4H-SiC, N in an interstitial position, 4H polytype, charge +2, spin 1/2, about Cs symmetry, nucleus: C with 1 N at 1.27 Å and 2 Si at 1.90 Å, 1.27 Å from the atom with the most spin / PBEsol on HSE06 geometries / isotropic ¹³C hyperfine coupling constant: -13.0 MHz / anisotropic ¹³C HFC A_aniso (A∥ = A_iso + 2A_aniso): 19.0 MHz / site spin magnetisation (Voronoi-cell integration): 0.163 electrons